Simulation summary

Mn3Sn (#194), (0001) slab, 4.2 Å film / DFT (PBEsol) / avg. NN distance rNN 2.520 angstrom / slab thickness between the outermost nuclei 3.008 angstrom / minimum nearest-neighbour distance 2.445 angstrom
aluminum orthotantalate (AlTaO4) (#12), (001) slab, 18.6 Å film / DFT (PBE) / avg. NN distance rNN 1.880 angstrom / slab thickness between the outermost nuclei 17.06 angstrom / minimum nearest-neighbour distance 1.804 angstrom
ZnHgSSe (#160), (11-20) slab, 8.1 Å film / DFT (PBEsol) / avg. NN distance rNN 2.365 angstrom / slab thickness between the outermost nuclei 6.664 angstrom / minimum nearest-neighbour distance 2.258 angstrom
HfCo2Si (#123), (110) slab, 7.9 Å film / DFT (PBEsol) / avg. NN distance rNN 2.423 angstrom / slab thickness between the outermost nuclei 6.524 angstrom / minimum nearest-neighbour distance 2.300 angstrom
sodium thallide (NaTl) (#227), (001) slab, 11.2 Å film / DFT (PBEsol) / avg. NN distance rNN 3.247 angstrom / slab thickness between the outermost nuclei 10.08 angstrom / minimum nearest-neighbour distance 3.183 angstrom
InGa3P4 (#8), (010) slab, 5.9 Å film / DFT (PBEsol) / avg. NN distance rNN 2.359 angstrom / slab thickness between the outermost nuclei 4.537 angstrom / minimum nearest-neighbour distance 2.313 angstrom
lanthanum monobismuthide (LaBi), (001) surface slab, about 10 Å thick, with Ga for the outermost La / DFT (PBE) / avg. NN distance rNN 3.174 angstrom / thickness between the outermost atoms 6.677 angstrom / distance from a substituted site to the nearest host atom in the film 3.013 angstrom
Cs2GeCS (P-6m2), (11-20) surface, 5.3 Å film / DFT (PBEsol) / avg. NN distance rNN 2.723 angstrom / slab thickness between the outermost nuclei 5.674 angstrom / minimum nearest-neighbour distance 1.413 angstrom
MgAg2La, (110) surface slab, about 10 Å thick (on the ordered crystal's own axes), with Pb for the outermost La / DFT (PBEsol) / avg. NN distance rNN 2.956 angstrom / thickness between the outermost atoms 7.329 angstrom / distance from a substituted site to the nearest host atom in the film 2.921 angstrom
CoFe (#74), (001) slab, 15.9 Å film / DFT (PBEsol) / avg. NN distance rNN 2.406 angstrom / slab thickness between the outermost nuclei 14.02 angstrom / minimum nearest-neighbour distance 2.350 angstrom
Na6SbBi (#187), (11-20) slab, 13.4 Å film / DFT (PBEsol) / avg. NN distance rNN 3.081 angstrom / slab thickness between the outermost nuclei 11.09 angstrom / minimum nearest-neighbour distance 2.967 angstrom
metallic silver (Ag) (#166), (0001) slab, 4.7 Å film / DFT (PBEsol) / avg. NN distance rNN 2.870 angstrom / slab thickness between the outermost nuclei 2.356 angstrom / minimum nearest-neighbour distance 2.870 angstrom
theta-aluminium oxide, (100) slab, 17.4 Å film / DFT (PBE) / avg. NN distance rNN 1.801 angstrom / slab thickness between the outermost nuclei 15.50 angstrom / minimum nearest-neighbour distance 1.761 angstrom
RuNiAl2 (#123), (110) slab, 4.2 Å film / DFT (PBEsol) / avg. NN distance rNN 2.471 angstrom / slab thickness between the outermost nuclei 2.146 angstrom / minimum nearest-neighbour distance 2.448 angstrom
corundum-type dititanium trioxide (#167), (0001) slab, 9.3 Å film / DFT (PBEsol) / avg. NN distance rNN 1.927 angstrom / slab thickness between the outermost nuclei 7.909 angstrom / minimum nearest-neighbour distance 1.819 angstrom
elemental ruthenium (Ru), (111) surface slab, about 13 Å thick, with Rh for the outermost Ru / DFT-LDA / avg. NN distance rNN 2.615 angstrom / thickness between the outermost atoms 10.71 angstrom / distance from a substituted site to the nearest host atom in the film 2.615 angstrom
Ga2NAs (#12), (110) slab, 3.4 Å film / DFT (PBEsol) / avg. NN distance rNN 1.870 angstrom / slab thickness between the outermost nuclei 2.363 angstrom / minimum nearest-neighbour distance 1.857 angstrom
CuNiSeTe (R3m), (11-20) surface, 3.7 Å film / DFT (PBEsol) / avg. NN distance rNN 2.345 angstrom / slab thickness between the outermost nuclei 2.537 angstrom / minimum nearest-neighbour distance 2.311 angstrom
WAlN2 (#156), (11-20) slab, 5.9 Å film / DFT (PBEsol) / avg. NN distance rNN 1.873 angstrom / slab thickness between the outermost nuclei 4.617 angstrom / minimum nearest-neighbour distance 1.810 angstrom
MnCo2 (P-3m1), (0001) surface, 11.8 Å film / DFT-LDA (remark: doubtful) / avg. NN distance rNN 2.353 angstrom / slab thickness between the outermost nuclei 9.665 angstrom / minimum nearest-neighbour distance 2.336 angstrom
GaAlB2N4 (Cm), (010) surface, 7.1 Å film / DFT (PBEsol) / avg. NN distance rNN 1.606 angstrom / slab thickness between the outermost nuclei 6.056 angstrom / minimum nearest-neighbour distance 1.447 angstrom
LaBiOSe2 (P4/nmm), (100) surface, 8.2 Å film / DFT (PBEsol) / avg. NN distance rNN 2.511 angstrom / slab thickness between the outermost nuclei 6.598 angstrom / minimum nearest-neighbour distance 2.255 angstrom
TiCu, (11-20) surface slab, about 8 Å thick, with Al for the outermost Ti / DFT (PBE) / avg. NN distance rNN 2.493 angstrom / thickness between the outermost atoms 6.880 angstrom / distance from a substituted site to the nearest host atom in the film 2.617 angstrom
In3P2As (I-4m2), (100) surface, 4.2 Å film / DFT (PBEsol) / avg. NN distance rNN 2.502 angstrom / slab thickness between the outermost nuclei 4.083 angstrom / minimum nearest-neighbour distance 2.476 angstrom